Simulation summary

CHGNet 0.3.0 (machine-learned potential) gives tetragonal RbLaTiO₄ (space group I4mm, tetragonal) (-2.4% biaxial strain in the (100) plane) an energy relative to the unstrained cell of 7.183 meV/atom and a mean in-plane stress, positive in tension of -2.832 GPa.
RPBE gives BaSr2O3 (space group P-3m1) (-2% uniaxial strain along [0001]) an energy relative to the unstrained cell of 2.897 meV/atom and a uniaxial stress, positive in tension of -2.354 GPa.
DFT (PBE) gives monoclinic SnPbGeSi₃N₈ (space group Pm, monoclinic) (+1% biaxial strain in the (001) plane) an energy relative to the unstrained cell of 1.587 meV/atom and a mean in-plane stress, positive in tension of 2.095 GPa.
PET-OMAD-S (machine-learned potential) predicts that monoclinic Ge₂Bi₂Te₅ (space group Cm, monoclinic) (+3% biaxial strain in the (010) plane) has an energy relative to the unstrained cell of 11.74 meV/atom and a mean in-plane stress, positive in tension of 1.781 GPa.
AM05 predicts that cubic barium hexaboride (space group Pm-3m, cubic) (+3% biaxial strain in the (111) plane, other dimensions held) has an energy relative to the unstrained cell of 20.91 meV/atom and a mean in-plane stress, positive in tension of 9.692 GPa.
DFT (PBE) gives W4GaS8 (space group F-43m) (+1.5% biaxial strain in the (001) plane, other dimensions held) an energy relative to the unstrained cell of 5.253 meV/atom and a mean in-plane stress, positive in tension of 3.111 GPa.
PET-OMAD-S (machine-learned potential) predicts that trigonal WMo₂N₃ (space group P-3m1, trigonal) (+1% biaxial strain in the (0001) plane) has an energy relative to the unstrained cell of 3.605 meV/atom and a mean in-plane stress, positive in tension of 5.806 GPa.
PET-OMAD-S (machine-learned potential) predicts that tetragonal TiPd₂Zn (space group P4/mmm, tetragonal) (+3% biaxial strain in the (001) plane, other dimensions held) has an energy relative to the unstrained cell of 24.34 meV/atom and a mean in-plane stress, positive in tension of 8.390 GPa.
DFT (PBEsol) predicts that MgZn4O5 (space group P3m1) (+0.5% biaxial strain in the (0001) plane) has an energy relative to the unstrained cell of 0.326 meV/atom and a mean in-plane stress, positive in tension of 1.052 GPa.
MACE-MPA-0 (machine-learned potential) predicts that monoclinic OsFeNi₆ (space group C2/m, monoclinic) (+3% biaxial strain in the (001) plane, other dimensions held) has an energy relative to the unstrained cell of 31.97 meV/atom and a mean in-plane stress, positive in tension of 13.57 GPa.
PET-MAD-S 1.6 (machine-learned potential) predicts that NaNbN2 (space group R-3m) (+3% biaxial strain in the (0001) plane, other dimensions held) has an energy relative to the unstrained cell of 30.16 meV/atom and a mean in-plane stress, positive in tension of 12.85 GPa.
DFT-LDA gives gallium arsenide (+0.75% biaxial strain in the (110) plane) an energy relative to the unstrained cell of 1.219 meV/atom and a mean in-plane stress, positive in tension of 1.169 GPa.